First-principles data

When GaAlNa4F10 [#12] is calculated with HSE06 hybrid DFT, the calculated band-gap energy is 8.16 eV. When ScYLi2Se4 [#10] is calculated with DFT-LDA, the calculated smallest direct gap is 1.016 eV.